Simulation summary

formula  space group  theory  result
monoclinic Ba$_4$CeRh$_3$O$_{12}$  C2/m, no. 12  HSE06  magnitude of the largest Rh magnetic moment within atomic spheres 0.44 Bohr magnetons
cubic TiCuZn$_2$  F$\bar{4}$3m, no. 216  r2SCAN  ΔE$_f$ -0.17 eV per atom
Hf2RhIrBi2  Pm  r2SCAN  electron effective mass m$_e$* at 10° from the (001) normal 0.067 m₀; effective mass of electrons at an angle of 10° to the crystallographic a axis 0.068 m₀; m$_e$* along b 0.069 m₀
UNpBr6  C2/m  r2SCAN+rVV10 shifted to the HSE06 gap  refractive index n$_b$ at 589 nm 1.89; refractive index at 589 nm for light polarized at 23° to a 2.01; refractive index (589 nm, 40° from c) 2.03